DFT results

When C_i in Ge2Ni6Tm3 in Im-3m is calculated with r²SCAN (remark: 4f moments left out), the E_bind (single C interstitial) is 0.51 eV, the lattice volume expansion due to a single carbon interstitial is -0.5 Å^3 and the change in total magnetization of the cell upon insertion of one C atom is 0.00 Bohr magnetons.
We ran r²SCAN on C_i in Ga3Ho6Ni13 in Cmcm (remark: 4f moments left out) and found that its E_bind (single C interstitial) is 0.68 eV, its lattice volume expansion due to a single carbon interstitial is -2.0 Å^3 and its change in total magnetization of the cell upon insertion of one C atom is 0.27 Bohr magnetons.